Computed values

SnGeSi [#156], Ga dopant on a Sn site (next to 3 Ge and 1 Si), doped with 25% gallium by r²SCAN => electronic DOS in a window of about ±0.4 eV centered on the Fermi energy 0.174 states/eV per atom
HfMoN$_{2}$ [#174] by PBE => electronic DOS in a window of about ±0.4 eV centered on the Fermi energy 0.207 states/eV per atom